DFT results

Task: estimate the r²SCAN+rVV10 result for triclinic RbGa3F8 [P-1, No. 2].
Answer: volume 16.7 A^3/atom